Computed values

Compound  System  Method  Remark  Initial-state oxygen 1s core-electron binding energy minus its mean value in the film without defects [eV]  Defect-induced initial-state shift in the O 1s binding energy of the same atom [eV]
am-InGaZnO₄  O atom (neighbours Zn at 1.95 Å (which has 4 O), Zn at 1.98 Å (3 O), In at 2.08 Å (5 O), Zn at 2.23 Å (5 O); 2.74 Å from the defect) at an O vacancy holding one H (charge -1; as H on metal; the missing O was bonded to 2 In, 1 Ga and 1 Zn; nearest metals In at 1.6 Å, In at 2.0 Å, Zn at 2.2 Å, Ga at 3.3 Å and Ga at 3.4 Å)  r2SCAN meta-GGA  not checked against measurements; a learned potential made the glass; metals trap two of the electrons, and in HSE06 such forms are almost never as stable as charge +1; without the cell's charged background, about 0.2 eV higher per unit of positive charge; with the core hole its sign may differ  -0.20  0.48
amorphous Ga-Zn oxide (Ga:Zn = 1:5)  O atom (bonded to 1 Ga and 3 Zn; 3.52 Å from the defect) at interstitial H (charge +1; as a hydroxyl; nearest metals Zn at 2.6 Å, Zn at 2.7 Å, Zn at 2.8 Å, Zn at 3.0 Å and Zn at 3.0 Å)  r2SCAN meta-GGA  not checked against measurements; a learned potential made the glass; includes a lasting rearrangement of the glass; without the cell's charged background, about 0.2 eV higher per unit of positive charge; with the core hole its sign may differ  -0.21  0.01
non-crystalline In–Ga–Zn oxide with [In]:[Ga]:[Zn] = 1:1:2  O atom (bonded to 2 Ga and 1 Zn; 3.43 Å from the defect) at an O vacancy (charge 0; the missing O was bonded to 1 In and 2 Zn; nearest metals In at 1.8 Å, Zn at 1.8 Å, Zn at 2.2 Å, Zn at 2.8 Å and In at 3.4 Å)  r2SCAN meta-GGA  not checked against measurements; a learned potential made the glass; with the core hole its sign may differ  0.08  -0.18
non-crystalline In–Ga–Zn oxide with [In]:[Ga]:[Zn] = 4:2:3  O atom (neighbours Ga at 1.81 Å (which has 4 O), Ga at 1.85 Å (4 O), Zn at 2.13 Å (4 O), In at 2.35 Å (6 O); 3.1 Å from the defect) at an O vacancy (charge +2; the missing O was bonded to 1 In, 1 Ga and 2 Zn; nearest metals Zn at 2.3 Å, Zn at 2.3 Å, Ga at 2.9 Å, Ga at 3.2 Å and In at 3.7 Å)  r2SCAN meta-GGA  not checked against measurements; a learned potential made the glass; includes a lasting rearrangement of the glass; without the cell's charged background, about 0.2 eV higher per unit of positive charge; with the core hole its sign may differ  1.02  0.60